Calculated properties

[r2SCAN] Mg2CdSb2 in Ibca, no. 73: crystallographic density Dx = 4.51 g/cm3, energy relative to the most stable decomposition products = 12 meV atom⁻¹, cohesive energy per atom = 2.27 eV atom⁻¹
[r2SCAN] Co3Rh in C2/m, no. 12, NM calculation: crystallographic density Dx = 10.52 g/cm3, cohesive energy per atom = 4.44 eV atom⁻¹, DOS(EF) = 2.576 per eV per atom
[r2SCAN] LiBiO3 (lithium bismuthate) in R-3, no. 148: crystallographic density Dx = 7.05 g/cm3, energy relative to the most stable decomposition products = 47 meV atom⁻¹, cohesive energy per atom = 3.77 eV atom⁻¹
[r2SCAN] Fe7Ni2 in P-3m1: crystallographic density Dx = 8.08 g/cm3, energy relative to the most stable decomposition products = 24 meV atom⁻¹, cohesive energy per atom = 4.70 eV atom⁻¹, DOS(EF) = 0.58 per eV per atom
[rev-vdW-DF2] CsCuS in Cmcm, no. 63: crystallographic density Dx = 4.07 g/cm3, energy relative to the most stable decomposition products = 38 meV atom⁻¹
[r2SCAN] Hf2Zr2NbC4N in P63/mmc: crystallographic density Dx = 9.41 g/cm3, energy relative to the most stable decomposition products = 3 meV atom⁻¹, cohesive energy per atom = 7.76 eV atom⁻¹, DOS(EF) = 0.20 per eV per atom
[r2SCAN+rVV10] AcO in R3m, no. 160: crystallographic density Dx = 8.79 g/cm3, energy relative to the most stable decomposition products = 27 meV atom⁻¹, cohesive energy per atom = 6.37 eV atom⁻¹, DOS(EF) = 0.14 per eV per atom
[r2SCAN] Ta3C2 in R-3m, no. 166: crystallographic density Dx = 14.81 g/cm3, energy relative to the most stable decomposition products = 3 meV atom⁻¹, cohesive energy per atom = 8.53 eV atom⁻¹, DOS(EF) = 0.24 per eV per atom